Simulation summary

a free-standing (001) film of 12 cation layers cut from tetragonal (P42/nmc) HfO2, indexed on a 3.6 × 3.6 × 5.2 Å cell, bare by r²SCAN+rVV10 (remark: not checked against measurements) => average bond length d_avg of surface O coordinated to 2 metal atoms 2.01 Å, Bader partial charge averaged over surface oxygen atoms bridging 2 cations -1.26 e, average bond length d_avg of surface O coordinated to 3 metal atoms 2.11 Å, Bader partial charge averaged over surface oxygen atoms bridging 3 cations -1.32 e
free-standing α-Al2O3(10-10) thin film (corundum, R-3c, 12 cation layers), indexed on a 4.8 × 4.8 × 13.0 Å cell, at +2% biaxial strain, bare by r²SCAN+rVV10 (remark: not checked against measurements) => average bond length d_avg of surface O coordinated to 2 metal atoms 1.74 Å, Bader partial charge averaged over surface oxygen atoms bridging 2 cations -1.62 e, average bond length d_avg of surface O coordinated to 3 metal atoms 1.87 Å, Bader partial charge averaged over surface oxygen atoms bridging 3 cations -1.64 e, average bond length d_avg of surface O coordinated to 4 metal atoms 1.91 Å, Bader partial charge averaged over surface oxygen atoms bridging 4 cations -1.69 e
a free-standing (-111) film of 3 cation layers cut from monoclinic (P21/c) Hf0.5Zr0.5O2, Hf and Zr in alternate planes, bare by r²SCAN+rVV10 (remark: not checked against measurements) => average bond length d_avg of surface O coordinated to 2 metal atoms 1.98 Å, Bader partial charge averaged over surface oxygen atoms bridging 2 cations -1.21 e, average bond length d_avg of surface O coordinated to 3 metal atoms 2.14 Å, Bader partial charge averaged over surface oxygen atoms bridging 3 cations -1.33 e, average bond length d_avg of surface O coordinated to 4 metal atoms 2.19 Å, Bader partial charge averaged over surface oxygen atoms bridging 4 cations -1.36 e
freestanding ZrO2 membrane with (111) faces and 10 cation layers, derived from the monoclinic P21/c polymorph, bare by r²SCAN+rVV10 (remark: not checked against measurements) => average bond length d_avg of surface O coordinated to 2 metal atoms 2.01 Å, Bader partial charge averaged over surface oxygen atoms bridging 2 cations -1.26 e, average bond length d_avg of surface O coordinated to 3 metal atoms 2.16 Å, Bader partial charge averaged over surface oxygen atoms bridging 3 cations -1.34 e, average bond length d_avg of surface O coordinated to 4 metal atoms 2.22 Å, Bader partial charge averaged over surface oxygen atoms bridging 4 cations -1.35 e
free-standing (100)-cut slab of Pbca TiO2 (brookite) containing 6 layers of metal atoms, indexed on a 9.2 × 5.4 × 5.1 Å cell, with 3 H2O taken up on each face per 28 Å² cell by r²SCAN+rVV10 (remark: not checked against measurements) => average bond length d_avg of surface O coordinated to 2 metal atoms 1.89 Å, Bader partial charge averaged over surface oxygen atoms bridging 2 cations -1.16 e, average bond length d_avg of surface O coordinated to 3 metal atoms 1.93 Å, Bader partial charge averaged over surface oxygen atoms bridging 3 cations -1.16 e, ⟨q_Bader⟩ of surface H2O not bound to cations 0.02 e, average M–H2O bond length for surface H2O coordinated to 1 cation 2.14 Å